Calculated properties

According to DFT-r2SCAN, Li on Ga's site in α-Ga2O3 (R-3c) has a closest lithium–oxygen distance, charge state +2 of 1.80 Å, a displacement of Li from the lattice site in charge state +2 of 0.59 Å, a closest lithium–oxygen distance, charge state 0 of 1.86 Å, a displacement of Li from the lattice site in charge state 0 of 0.28 Å, a closest lithium–oxygen distance, charge state -1 of 1.86 Å and a displacement of Li from the lattice site in charge state -1 of 0.23 Å.

At the rev-vdW-DF2 level, MoO₂Br₂ on Si-terminated tetragonal MoSi₂(112) in the presence of preadsorbed molybdenum (19.4 × 10¹⁴ atoms/cm²) (cell cross-section 1.24 nm^2) (remark: the surface itself rearranges; an adsorbed state may be short-lived; it may split as it lands) shows an adsorbate net charge from Bader charge analysis of -2.34 e, a ΔΦ_ads of 0.42 eV and a highest harmonic wavenumber of the adsorbate of 555 cm-1.

At the ωB97X-D3(BJ) level, gaseous Nb(C2H5)(CH3)3Cl shows an electric dipole moment of 1.26 D.

At the BEEF-vdW on rev-vdW-DF2 geometries level, an ordered monolayer of the silanetriol C4H12O3Si (O-H* + R-Si(OH)3 → O-Si(OH)2R* + H2O, R = butyl) on Si(111), with one OH on each top Si atom (remark: this kind of calculation missed its lab check; the silanes aren't cross-linked) shows an optimal packing density in terms of energy per molecule, comparing 3.13 and 3.91 of 3.13 molecules/nm².

At the r2SCAN + T-matrix and Boltzmann transport level, O-site S (S_{O}) in alpha-Al₂O₃ (R3̄c, rhombohedral) (defect charge +4, off-center S resembling an interstitial next to a vacancy, scattering by free carriers excluded, 1e20 defects per cm³, mean over crystal directions) (remark: this method missed its lab check on dopants that give free carriers; the defect's scattering is probably a little low) shows a κ_L (300 K, boundary MFP 20 nm) of 9.22 W/(m K), a κ_L (300 K, boundary MFP 100 nm) of 13.6 W/(m K) and a κ_L (300 K, boundary MFP 1000 nm) of 19.6 W/(m K).

At the RPBE level, an isolated Ti adatom at the B-type step (triangular microfacet) on Ag(111) (remark: the same calculation in r2SCAN+rVV10 missed its lab check on barriers; the adatom is metastable, as it's lower once it enters or rearranges the surface) shows a terrace hopping barrier, upper terrace of 0.025 eV, a ledge diffusion barrier, hopping at the foot of the step of 0.233 eV, an activation energy for hopping down over the step edge, starting at the upper edge of 0.558 eV, a ΔE_ES for the hopping mechanism, E_TS(descent) − E_TS(terrace) of 0.535 eV, a step-descent barrier by exchange, from the upper step edge of 0.003 eV and an E_ES (exchange), descent saddle relative to terrace saddle of -0.020 eV.

According to DFT-HSE06, Cu on Si's site near the interface of pseudomorphic Si0.75Ge0.25 on Si(001) (2.0 Å into the Si₀.₇₅Ge₀.₂₅ from interface 1, site bonded to 4 Si) (remark: one site in one model) has an E_T,vert(0→-1) − E_V(Si₀.₇₅Ge₀.₂₅) of 0.31 eV, an ionic relaxation energy in charge state -1 after a vertical transition from charge state 0 of 0.10 eV and a mass-weighted distortion ΔQ (0/-1) of 1.9 amu^½ Å.

At the r2SCAN on r2SCAN+rVV10 geometries level, a C atom (bonded to 2 H, N and C; one of 4 alike) of intact adsorbed Hf(NEtMe)4 on bare Ir(111) (coverage 0.63 per nm²) (remark: a charge-transfer final state, so the main line may lie higher) shows a Bader charge on core-ionised C, counting the hole's positive charge of -0.73 e and a number of electrons gained by the adsorbate on core-hole formation from Bader analysis, which overestimates the charge transfer of 0.53.

At the HSE06 on r2SCAN geometries level, a Zn atom (bonded to 4 O; 3.22 Å from the defect) at interstitial H (charge +1; as a hydroxyl; nearest metals In at 2.4 Å, In at 2.4 Å, Ga at 2.4 Å, Zn at 2.6 Å and Zn at 3.2 Å) in a-In–Ga–Zn–O with cation ratio In:Ga:Zn = 3:1:2 (remark: such values missed their lab check; a learned potential made the glass) shows a C_Q(⁶⁷Zn) of -22.9 MHz.

At the HSE06 on r2SCAN geometries level, an In atom (neighbours O at 2.08, 2.11, 2.14 and 2.33 Å; H at 1.81 Å; nearest metal In at 3.28 Å; 1.81 Å from the defect) at an O vacancy holding two H (charge 0; as two H on metals; the missing O was bonded to 4 In; nearest metals In at 2.0 Å, In at 2.2 Å, In at 2.3 Å, In at 2.4 Å and In at 3.3 Å) in In₂O₃ in the amorphous phase (remark: such values missed their lab check, which had only other elements; a learned potential made the glass) shows an indium-115 quadrupolar coupling C_Q of -279 MHz and an EFG asymmetry parameter η of 0.24.

According to DFT-HSE06, an Al–Ta defect pair (Al_{Hf}–Ta_{Hf}) in m-HfO₂ (charge-state-specific ground-state geometry) (remark: the pair may not be bound; the supercell may bias an open shell's anisotropy; not checked against measurements) has a lowest diagonal component of the elastic dipole tensor in its principal axes, for charge state -2 and a Fermi level at the valence band edge (positive if it swells the crystal) of -16.1 eV, an intermediate principal value of the elastic dipole tensor (positive = expansive) for charge state -2, Fermi level at the VBM of -3.9 eV and a most positive principal value of the elastic dipole tensor for charge state -2, Fermi level pinned at the VBM (positive for an expansive defect) of 1.3 eV.

At the DFT-r2SCAN level, the 36 In atoms in a-In–Ga–Zn–O with cation ratio In:Ga:Zn = 3:2:1 (sample 3, generated by quenching, no defect introduced) (remark: not checked against measurements; a learned potential made the glass) shows an average initial-state In 1s binding energy shift of the 13 atoms coordinated by 5 O, relative to the average over all In atoms of -0.05 eV and an average initial-state In 1s binding energy shift of the 23 atoms coordinated by 6 O, relative to the average over all In atoms of 0.03 eV.

At the level of a mean-field microkinetic model on r2SCAN+rVV10//rev-vdW-DF2 (worse than guessing on published processes), thermal ALD of Co on Co(0001) from Co(CO)3(NO), then H2O2 (doses: 10 Pa for 2 s then 100 Pa for 10 s, with 5 s purges) (remark: this model missed its lab check; the model has no sink for the precursor's carbon, so any that stays limits growth; no growth of Co, with solid CoN (which is unstable to its elements at 300 °C, and so stands for an impure film) favoured; that may be false, as this functional puts deposition too far uphill) shows a net Co loading per cycle at T = 100 °C of 0.012 atoms/nm².

At the DFT-r2SCAN level, an O atom (bonded to 1 In, 1 Ga and 1 Zn at 1.83 to 2.18 Å) in a-In–Ga–Zn–O with cation ratio In:Ga:Zn = 2:3:1 (sample 6, generated by quenching, no defect introduced) (remark: such values missed their lab check; a learned potential made the glass) shows a ¹⁷O quadrupole coupling C_Q (eQV_zz/h) of 5.95 MHz and an EFG asymmetry parameter η of 0.33.

At the DFT-r2SCAN level, an O atom (bonded to 4 In; 2.45 Å from the defect) at interstitial H (charge -1; as H on metal; nearest metals In at 1.8 Å, In at 2.1 Å, In at 2.3 Å, In at 2.8 Å and In at 3.5 Å) in a-In-Ga-O (cation ratio In:Ga = 3:1) (remark: such values missed their lab check; a learned potential made the glass; usually not the lowest form at this charge; the sign means little, as η is near 1) shows a ¹⁷O quadrupole coupling C_Q (eQV_zz/h) of 1.51 MHz and an EFG asymmetry parameter η of 0.95.

According to transition-state theory on HSE06-D3(BJ)//r2SCAN+rVV10, the ligand transfer F* + SiCl3(CH3) → Cl* + SiFCl2(CH3), which hands Cl to a top La atom (originally bonded to 9 F) on LaF₃(0001) (1.33 nm^2 surface supercell) (remark: r2SCAN+rVV10 missed its lab check on barriers; other bonds change too; this method's largest rise lies between other states) has a log10 of the reaction rate per free site (s⁻¹) from the gas at 1 Torr and 350 °C of 4.4.

According to transition-state theory on r2SCAN+rVV10, an isolated Fe adatom at the B-type step (triangular microfacet) on Au(111) (remark: this method missed its lab check on barriers; the prefactor is assumed, and may be tenfold off; only a scale, as the barrier is under 3 kT) has a frequency per pathway of exchange descent at the step edge at 25 °C of 4.3e+11 s⁻¹, a frequency per pathway of exchange descent at the step edge at 100 °C of 6.2e+11 s⁻¹, a frequency per pathway of exchange descent at the step edge at 250 °C of 9.5e+11 s⁻¹ and a frequency per pathway of exchange descent at the step edge at 400 °C of 1.2e+12 s⁻¹.

According to r2SCAN on r2SCAN+rVV10 geometries, a surface O atom (bonded to H and Zn; accepting an H bond from N, accepting an H bond from O; 0.6 Å above the adsorbate-free surface's top heavy atom; one of 2 alike) beside intact adsorbed NH3 on hydroxylated w-ZnO(0001) with a bridging OH coverage of 5.6 nm⁻² (surface coverage 0.92 nm⁻²) (remark: the slab has an unscreened polarization field; a bond of the surface opens) has a ground-state partial charge on O from Bader analysis of -1.30 e and a Bader charge on core-ionised O, counting the hole's positive charge of -0.78 e.

According to ωB97M-V//r2SCAN+rVV10, CF2 adsorbed on GaAs(100)-(2×2), ending in As dimers with one H each (coverage 0.78 per nm², reacted: its C on 2 As, inserted into a surface bond, and in the surface 1 As-As bond opened) (remark: not checked against measurements; other products may be lower) has a reactive adsorption energy from the gas (negative if exothermic) of -1.77 eV.

At the HSE06 ΔSCF on r2SCAN+rVV10 geometries level, an F atom (in C4F3; bonded to C; F-C 1.34 Å; one of 2 alike) of reacted hexafluorobutadiene (split into 3 × F (on Al) and C4F3 (on Al and N)) on clean AlN(101̄0) surface (surface coverage 1.08 nm⁻²) (remark: its lab check passed, but had no case like this; other products may be lower) shows a F 1s BE (vs. E_vac of the adsorbate-free surface, one-point calibration to experiment) of 690.88 eV.

At the RPBE level, Mg at the coincidence interface of Rh(111) with Ta-terminated WC-type TaN(0001) (one solute atom per 1.00 nm², matched at 16:13 surface cells, rotated by 13.9°, TaN strained by 1.5% and 1.5%) (remark: not checked against measurements; an idealized interface, with no sites tried inside the TaN) shows a segregation energy at the most stable site, relative to a substitutional site in bulk Rh (negative = favorable segregation) of -0.16 eV.

At the rev-vdW-DF2 level, SiH2I adsorbed on Si-terminated CoSi2(111) precovered with 3.4 (EtCp) per nm² (1.49 nm² cell) (remark: the layer rearranges into a higher form than its reference, and a lower one may exist; the layer has a lower arrangement that the search missed) shows a nearest surface Co distance from adsorbate Si of 2.19 Å, a shortest Si-Si bond length at the adsorbate/surface interface of 2.50 Å, a nearest surface Si distance from adsorbate H of 1.69 Å, a maximum Si–H bond distance in the adsorbate of 1.70 Å and a Si–I bond length in the adsorbate of 2.54 Å.

At the harmonic transition-state theory on RPBE//rev-vdW-DF2 level, the elementary reaction SiH₃Cl* → SiH₂Cl* + H* on the Si-terminated (111) surface of C54-phase TiSi₂ at a preadsorbed I coverage of 5.9 nm⁻² (cell cross-section 1.36 nm^2) (remark: the surface itself rearranges; the layer has a lower arrangement that the search missed; the saddle has no imaginary mode on a rigid slab; the layer rearranges into a higher form than its reference, and a lower one may exist) shows a log10(k_rev/s⁻¹) at 300 °C, per site at unit coverages of 9.9.

According to PBEsol on r2SCAN+rVV10 geometries, a ferroelectric Pca2_1 ZrO₂(111) film sandwiched between Ru(0001) electrodes under short-circuit conditions (6 cation planes thick, hcp Ru strained to fit the film, abrupt single-domain model, polarization counted from cubic fluorite, with 1/2 O removed and 1/2 F added for each outermost cation at its top interface, polarized toward the top interface) (remark: the same calculation in HSE06 missed its lab check) has an n-type Schottky barrier with polarisation pointing away from the interface of 1.34 eV, an electron Schottky barrier height with polarization pointing toward the interface of 1.46 eV, a p-type Schottky barrier with polarisation pointing away from the interface of 2.45 eV and a hole Schottky barrier height with polarization pointing toward the interface of 2.33 eV.